Computed values

| Crystal | Space group | Theory | Calculated onset above band gap [eV] | Onset of direct absorption at 10 per μm [eV] | Direct absorption at 589 nm [per μm] | Efficiency of an ideal solar cell 0.5 μm thick by direct absorption [%] |
|---|---|---|---|---|---|---|
| triclinic GaCu₂LaCa₂O₇ | P1, triclinic | r2SCAN shifted to the HSE06 gap | 0.68 | 3.42 | 0.00 | 2.9 |